Computed values

Crystal & Symmetry & System & Functional & Result \\
\hline
ScGeS & P4/nmm & - & r²SCAN & elastic constant C33 168.0 GPa; elastic constant C44 36.10 GPa; Poisson's ratio (Hill average) 0.241; longitudinal speed of sound in a polycrystal 6.126 km/s; transverse speed of sound in a polycrystal 3.580 km/s; elastic Debye temperature 449.6 K \\
AgIn4AlSe8 & P-42m & - & GGA-PBEsol & elastic constant C33 36.90 GPa; elastic constant C44 18.37 GPa; Poisson's ratio (Hill average) 0.282; longitudinal speed of sound in a polycrystal 3.064 km/s; transverse speed of sound in a polycrystal 1.687 km/s; elastic Debye temperature 185.9 K \\
NaZnTeH & R$\bar{3}$m & - & GGA-PBEsol & elastic constant C33 33.49 GPa; elastic constant C44 14.93 GPa; Poisson's ratio (Hill average) 0.253; longitudinal speed of sound in a polycrystal 3.432 km/s; transverse speed of sound in a polycrystal 1.974 km/s; elastic Debye temperature 235.9 K \\
K$_4$Na$_2$AsSb & P$\bar{6}$m2 & - & GGA-PBEsol & elastic constant C33 29.00 GPa; elastic constant C44 8.67 GPa; Poisson's ratio (Hill average) 0.238; longitudinal speed of sound in a polycrystal 3.503 km/s; transverse speed of sound in a polycrystal 2.055 km/s; elastic Debye temperature 208.8 K \\
Lu$_2$TeSeH$_2$ & P$\bar{6}$m2 & m/n superlattice, m = 1, n = 1 & LDA & elastic constant C33 195.0 GPa; elastic constant C44 84.09 GPa; Poisson's ratio (Hill average) 0.185; longitudinal speed of sound in a polycrystal 4.451 km/s; transverse speed of sound in a polycrystal 2.767 km/s; elastic Debye temperature 362.8 K \\
BaLaRh$_2$Ge$_2$ & P4mm & - & GGA-PBEsol & elastic constant C33 39.01 GPa; elastic constant C44 19.84 GPa; Drude plasma energy (mean over directions) 2.441 eV; Drude plasma energy (in the basal plane) 2.587 eV; Drude plasma energy (along c) 2.120 eV; resistivity times mean free path, ρλ (mean over directions) 30.27 10⁻¹⁶ Ω m² \\
Ti$_3$VC$_2$ & R$\bar{3}$m & - & GGA-PBEsol & elastic constant C33 259.3 GPa; elastic constant C44 40.67 GPa; Poisson's ratio (Hill average) 0.311; longitudinal speed of sound in a polycrystal 7.183 km/s; transverse speed of sound in a polycrystal 3.763 km/s; elastic Debye temperature 543.7 K \\
Rb$_2$KPdF$_6$ & I4/m & - & GGA-PBEsol & elastic constant C33 77.89 GPa; elastic constant C44 6.50 GPa; Poisson's ratio (Hill average) 0.353; longitudinal speed of sound in a polycrystal 3.592 km/s; transverse speed of sound in a polycrystal 1.712 km/s; elastic Debye temperature 219.6 K \\
GaGeSb & R$\bar{3}$m & - & LDA & elastic constant C33 127.9 GPa; elastic constant C44 29.68 GPa; Poisson's ratio (Hill average) 0.259; Vickers hardness (empirical estimate) 5.065 GPa; longitudinal speed of sound in a polycrystal 4.276 km/s; transverse speed of sound in a polycrystal 2.438 km/s \\
Sn$_2$CSi$_5$ & P$\bar{4}$2m & - & HSE & elastic constant C33 155.5 GPa; elastic constant C44 68.78 GPa; Poisson's ratio (Hill average) 0.258; Vickers hardness (empirical estimate) 7.996 GPa; longitudinal speed of sound in a polycrystal 6.353 km/s; transverse speed of sound in a polycrystal 3.627 km/s \\
Li$_6$AsBi & P$\bar{6}$m2 & - & GGA-PBEsol & elastic constant C33 80.94 GPa; elastic constant C44 16.84 GPa; Poisson's ratio (Hill average) 0.184; longitudinal speed of sound in a polycrystal 4.129 km/s; transverse speed of sound in a polycrystal 2.569 km/s; elastic Debye temperature 320.9 K \\
LuCuO$_2$ & R$\bar{3}$m & - & N12 & elastic constant C33 310.7 GPa; elastic constant C44 16.06 GPa; Poisson's ratio (Hill average) 0.363 \\
Sr$_4$N$_2$HCl & R$\bar{3}$m & - & HSE & elastic constant C33 75.08 GPa; elastic constant C44 25.22 GPa; Poisson's ratio (Hill average) 0.230; longitudinal speed of sound in a polycrystal 4.676 km/s; transverse speed of sound in a polycrystal 2.769 km/s; elastic Debye temperature 328.8 K \\
Y$_3$CoAl$_3$Sn$_2$ & P$\bar{6}$2m & - & GGA-PBEsol & elastic constant C33 162.6 GPa; elastic constant C44 86.17 GPa; Poisson's ratio (Hill average) 0.213; longitudinal speed of sound in a polycrystal 5.399 km/s; transverse speed of sound in a polycrystal 3.262 km/s; elastic Debye temperature 390.6 K \\
Pd$_3$Si$_2$ & R$\bar{3}$m & - & GGA-PBEsol & elastic constant C33 355.1 GPa; elastic constant C44 52.65 GPa; Poisson's ratio (Hill average) 0.367; longitudinal speed of sound in a polycrystal 5.184 km/s; transverse speed of sound in a polycrystal 2.378 km/s; elastic Debye temperature 330.6 K \\
Mo$_3$N$_2$ & R$\bar{3}$m & - & GGA-PBEsol & elastic constant C33 697.7 GPa; elastic constant C44 141.9 GPa; Poisson's ratio (Hill average) 0.300; longitudinal speed of sound in a polycrystal 7.674 km/s; transverse speed of sound in a polycrystal 4.102 km/s; elastic Debye temperature 613.2 K \\